Calculated properties

With HSE (32% exact exchange), we obtain for S in strained Al$_{36}$Ga$_{12}$N$_{48}$ (ε = +1%) an energy relative to the unstrained binaries of 6 meV per cation.
Calculations on Cl6 Li2 Pt1 (space group P-31m) with vdW-DF-cx yield a magnetic moment of 0.00 μB per atom.
Calculations on ZnTe grown at 485 °C (anion share 0.42) with P at a doping level of 10^16.8 cm⁻³ with r2SCAN (remark: an upper limit) yield a base-10 logarithm of the compensating charge per cubic centimeter of 12.
Calculations on Al$_3$IrO$_6$ (space group R3) with DFT (r2SCAN) yield a G-modulus of 126 GPa and a Young modulus of 324 GPa.
With DFT (PBE), we obtain for LaIrP (space group I4$_1$md) a ΔE$_f$ of -1.19 eV atom⁻¹.
Calculations on CsZnCl3 (space group P63/mmc) with r2SCAN+rVV10 yield a magnetic moment of 0.00 μB per atom.
With DFT (r2SCAN), we obtain for Rb$_4$CdO$_3$ (space group C2/c) a magnetic moment of 0.00 μB per atom.
With HSE (33% exact exchange) defect energies in mass action, we obtain for SnS–10% SnSe solid solution with 10^17.8 cm⁻³ Na doping, grown at 300 °C (anion share 0.85) (remark: an upper limit) a base-10 logarithm of the compensating charge per cubic centimeter of 12.